crystal & symmetry & system & theory & remark & result \\
\hline
CaLa2Pd & - & (100) film, about 11 Å thick (on the ordered crystal's own axes), with Sr for the outermost Ca & r2SCAN & - & computed bandgap energy 0.00 eV \\
Pt$_3$Al & No. 140 & - & LAK & - & D(E) averaged from about 0.4 eV below to about 0.4 eV above E$_F$ 0.476 states/eV per atom \\
ScAu$_2$Zn & No. 225 & niobium at the scandium position, 25% Nb & PBEsol & - & D(E) averaged from about 0.4 eV below to about 0.4 eV above E$_F$ 0.468 states/eV per atom \\
VTi3C3N & R3m & (11-20) surface, 6.0 Å film & PBEsol & - & D(E) averaged from about 0.2 eV below to about 0.2 eV above E$_F$ 0.488 states/eV per atom \\
Ti$_2$MnFe & No. 225 & - & LDA & - & D(E) averaged from about 0.2 eV below to about 0.2 eV above E$_F$ 0.835 states/eV per atom; ⟨v$_F$⟩ 3.491 10⁵ m/s; spin polarization ratio near the Fermi energy -19.10 %; highest spin moment of any atom 0.338 Bohr magnetons \\
Sc$_2$Co$_2$RhSn$_2$ & No. 8 & - & HSE06 & - & D(E) averaged from about 0.4 eV below to about 0.4 eV above E$_F$ 0.384 states/eV per atom; ΔE$_{mix}$ vs. R3m Sc$_2$Rh$_3$Sn$_2$ and R3m Sc$_2$Co$_3$Sn$_2$ 19.05 meV per atom \\
SrTiSn$_3$ & No. 194 & (11-20) surface, 13.8 Å film & PBEsol & - & work function Φ 4.21 eV \\
LaIrZn & No. 187 & (11-20) surface, 10.8 Å film & r2SCAN+D3(BJ)-ATM+SOC & - & surface energy σ 1.37 J/m^2 \\
Fr2KCl3 & P-3m1 & - & r2SCAN & - & ΔE$_f$ -2.16 eV atom⁻¹ \\
SnPt$_4$Se$_{10}$ & No. 164 & sulfur at the selenium position (site 5 of 5), 2.5% S & LDA & doubtful: differences from other cells or methods may come from unequal k-meshes, smearings or other settings & D(E) averaged from about 0.4 eV below to about 0.4 eV above E$_F$ 0.219 states/eV per atom \\
Pb$_4$SeTe$_3$ & No. 65 & - & AM05 & - & volume 32.4 Å^3/atom \\
VPd$_3$Cu$_2$ & No. 123 & (110) surface, 11.6 Å film & r2SCAN & - & mean nearest-neighbour distance 2.566 Å; vertical distance between the film's topmost and bottommost nuclei 9.969 Å; minimum interatomic distance 2.468 Å \\
GdCuOSe & No. 129 & - & PBEsol & - & computed bandgap energy 1.07 eV \\
Y$_5$Ir$_2$Sb & No. 69 & neutral missing antimony atom, 32-atom cell, from the pure elements & r2SCAN & - & formation energy E$_f$ 3.42 eV \\
double perovskite Sr$_2$IrCuO$_6$ & - & (100) surface, 10.6 Å film & r2SCAN & not the ground state & highest spin moment of any atom 1.192 Bohr magnetons \\
Sn$_2$GeSiO$_8$ & No. 44 & neutral interstitial oxygen, 36-atom cell, from the pure elements & HSE06 & - & formation energy E$_f$ 2.46 eV \\
SrLaAg$_2$Ge$_2$ & No. 164 & neutral missing strontium atom, 24-atom cell, from the pure elements & r2SCAN & - & formation energy E$_f$ 4.01 eV \\
CaMn2I6 & P-31m & Te substituting for I, 1 in 18 & r2SCAN+rVV10 & - & total spin moment m$_s$ of the cell 29 Bohr magnetons; highest spin moment of any atom 4.640 Bohr magnetons \\
YbAl$_2$Si$_2$ & No. 164 & (11-20) surface, 4.1 Å film & HISS+SOC & doubtful: this k-mesh is coarse for a metal & CBM depth below vacuum 3.72 eV \\
YB$_4$ & No. 127 & lanthanum at the yttrium position, 1 in 8 & r2SCAN & - & D(E) averaged from about 0.4 eV below to about 0.4 eV above E$_F$ 0.115 states/eV per atom \\
Sr$_2$Pd$_3$AuGa$_4$ & No. 115 & indium at the gallium position (site 1 of 3), 1 in 16 & r2SCAN & - & substitutional energy 0.14 eV \\
CmPd3 & - & (111) film, about 7 Å thick, with Zr for the outermost Cm & LDA & - & work function Φ 5.10 eV \\
Ta$_2$Nb$_3$VN$_6$ & No. 187 & - & PBEsol+DMFT & - & maximum long-time d-shell magnetic moment in the paramagnetic phase 0.237 Bohr magnetons; max. d-shell μ$_{inst}$ 1.744 Bohr magnetons \\
LiH$_2$N & No. 15 & - & r2SCAN+D3(BJ) & - & computed bandgap energy 3.15 eV \\
Hf$_2$Ni$_9$Al & No. 123 & neutral missing aluminum atom, 48-atom cell & r2SCAN & - & D(E) averaged from about 0.4 eV below to about 0.4 eV above E$_F$ 0.565 states/eV per atom; spin polarization ratio near the Fermi energy -38.14 %; total spin moment m$_s$ of the cell 4.504 Bohr magnetons; highest spin moment of any atom 0.491 Bohr magnetons \\
Nb$_5$Co$_6$Pt & No. 71 & - & SevenNet-0 (machine-learned potential) & doubtful: it relaxed to a cell whose proportions differ from the given one's by over 8% & ΔE$_f$ -0.11 eV atom⁻¹ \\
CaPt2Ga2 & - & (100) film, about 8 Å thick (on the ordered crystal's own axes), with Eu for the outermost Ca & HSE06 & - & D(E) averaged from about 0.2 eV below to about 0.2 eV above E$_F$ 0.370 states/eV per atom; spin polarization ratio near the Fermi energy 5.38 %; highest spin moment of any atom 6.974 Bohr magnetons \\
TaSn$_3$SSe$_7$ & No. 156 & niobium at the tantalum position, 1 in 4 & OFR2 & doubtful: it includes the strain energy of another functional's geometry & substitutional energy -0.20 eV \\
In$_2$Ga$_2$Se$_3$Te & No. 6 & - & rVV10 & - & min. optical phonon freq. at Γ (imag. as negative) 17.16 cm^-1 \\
ScInS$_2$ & No. 166 & (11-20) surface, 5.5 Å film & PET-OMAD-S (machine-learned potential) & - & surface energy σ 0.79 J/m^2 \\
Ni$_2$P$_2$O$_7$ & No. 12 & neutral missing oxygen atom (site 2 of 3), 33-atom cell, from the pure elements & r2SCAN+rVV10 & not the ground state; doubtful: it includes the strain energy of another functional's geometry & formation energy E$_f$ 4.84 eV \\
La$_5$InSe$_4$ & No. 87 & - & r2SCAN & - & lattice constant a 9.841 Å; length of lattice vector c 6.198 Å; ρ$_{calc}$ 6.225 g/cm^3; mean nearest-neighbour distance 3.077 Å; minimum interatomic distance 3.072 Å \\